Calculated properties

transition-state theory on r2SCAN+rVV10 run on monoclinic ZrO2(-111), hydroxylated (4.5 bridging OH per nm²), reaction [C4H9S]* + Ru(EtCp)2 → EtCp* + [C4H9S]Ru(EtCp) (Ru(EtCp)2 = bis(ethylcyclopentadienyl)ruthenium) at a full inhibitor layer of butanethiol (bound by BuSH + OH* → C4H9S* + H2O; 3.0 per nm²), A = 1.33 nm², P = 10 Pa (remark: not checked against measurements; no saddle was found; the products lie above the transition state; with estimated vibrations) finished: log10 of the reaction probability at 250 °C = -29.4
rev-vdW-DF2//r2SCAN+rVV10 run on H-covered Ge(110) surface, apart from the reacting sites, reaction CH3* + H* → CH4(g) (recombinative desorption) at two bonded surface atoms (Ge-CH3 and Sn-H), 1.36 nm² supercell (remark: r2SCAN+rVV10 missed its lab check on barriers; a higher saddle may lie on the way; the surface rearranged as it relaxed) finished: activation energy = 1.84 eV, energy barrier of the reverse surface reaction, from adsorbed products = 1.81 eV
r2SCAN+rVV10 run on amorphous-phase HfOF2, reaction Hf(hfac)* + F* + Hhfac(g) → Hf(hfac)2* + HF(g) at a top Hf atom (originally bonded to 6 F), 1.39 nm² supercell (remark: not checked against measurements; a state may be metastable; crowded by its periodic images; one site of one small amorphous model) finished: ΔE_rxn for the ligand-uptake step = -0.30 eV
LAK on r2SCAN geometries run on amorphous In-Ga-Zn oxide (In:Ga:Zn = 1:2:1), Ga atom (bonded to 4 O; to 5 O without the defect; 3.60 Å from the defect) at interstitial H (charge -1; as a hydroxyl; nearest metals Zn at 2.5 Å, Zn at 2.5 Å, Zn at 2.5 Å, Ga at 3.2 Å and Ga at 3.2 Å) (remark: such values missed their lab check; a learned potential made the glass; metals trap two of the electrons, and in HSE06 such forms are almost never as stable as charge +1; includes a lasting rearrangement of the glass) finished: nuclear quadrupole coupling constant C_Q of ⁷¹Ga = 23.1 MHz
scalar-relativistic r2SCAN run on isolated neutral Ge–Ir atom pair, pair potential normalized to the Coulomb repulsion of the bare nuclei, lowest electronic state obtained (remark: not checked against measurements; lacks spin-orbit coupling, which matters here) finished: screening function at an interatomic distance of 1.6 Å = 0.000281, screening function at an interatomic distance of 1.8 Å = -7.58e-05, screening function at an interatomic distance of 2 Å = -0.000240
r2SCAN ΔSCF on r2SCAN+rVV10 geometries run on H-terminated Si0.5Ge0.5(100)-(2×1) (one H per dimer atom), Hf atom (bonded to 4 Cl and H) of intact adsorbed HfCl4, adsorbate coverage of 0.82 per nm² (remark: not checked against measurements; one random arrangement of the alloy; less sure for a transition metal in a compound) finished: initial-state contribution to the Hf 4f7/2 core-level shift relative to Hf bonded to 4 Cl in gas-phase HfCl4 = -0.36 eV
a collision-limit estimate on ωB97M-V//PBE0-D3(BJ) run on gas-phase reaction [Zn(OH)2]2 → 2 Zn(OH)2 (remark: not checked against measurements) finished: maximum possible log10 k∞ at 200 °C, k∞ in s⁻¹ = 1.5, maximum possible log10 k∞ at 300 °C, k∞ in s⁻¹ = 4.3, maximum possible log10 k∞ at 400 °C, k∞ in s⁻¹ = 6.4
HSE06 + Boltzmann transport with a constant mean free path run on rock salt ZrC, cell and coordinates from the r²SCAN meta-GGA (remark: the same calculation in r2SCAN missed its lab check; the mean Hall coefficient's sign depends on the scattering that is assumed) finished: ordinary RH at 295 K (low-field limit, negative if electron-like) = -6.96 ×10⁻¹⁰ m³/C
ωB97M-V/SMD//B3LYP-D4 with no outer waters run on aqueous [Ni(C3H2O4)2(H2O)2]²⁻ ion, octahedral, triplet, ligand bound by 4 carboxyl O; ligand, in any protonation state: malonate finished: ε_HOMO = -9.240 eV, LUMO eigenvalue (state may have diffuse character) = 0.787 eV, implicit-solvent free energy of solvation = -815.1 kJ mol⁻¹, dipole moment (origin at the center of mass) = 12.01 D
transition-state theory on HSE06-D3(BJ)//r2SCAN+rVV10 run on amorphous SiO2 film surface with an areal OH density of 4.1/nm², reaction O-H* + Hf(NEtMe)4 → O-Hf(NEtMe)3* + HNEtMe (Hf(NEtMe)4 = tetrakis(ethylmethylamido)hafnium) at a full inhibitor layer of butylphosphonic acid (bound by BuPO3H2 + OH* → PC4H10O3* + H2O; 3.4 per nm²), A = 1.45 nm², P = 10 Pa (remark: not checked against measurements; from a constrained structure, not a true saddle; one patch of a glass that a learned potential made; the final products' energy is unknown; the slab has a lower form; with estimated vibrations) finished: lg(r_net / s⁻¹) per site, competing pathways excluded, T = 150 °C = -66.7, lg(r_net / s⁻¹) per site, competing pathways excluded, T = 250 °C = -55.5, lg(r_net / s⁻¹) per site, competing pathways excluded, T = 350 °C = -47.8
r2SCAN-D4//ωB97X-D3(BJ) run on gas-phase negative ion formation via e⁻ + GeH2F → GeHF⁻ + H (remark: not checked against measurements) finished: 0 K thermochemical limit for the reaction = 0.88 eV
r2SCAN+rVV10 run on initially bare Cu(100), after adsorbing 1.0 I per nm², reaction I(g) → I(surface), 1.01 nm² cell (remark: this method missed its lab check) finished: mean differential reaction energy over the range from zero to this coverage = -3.30 eV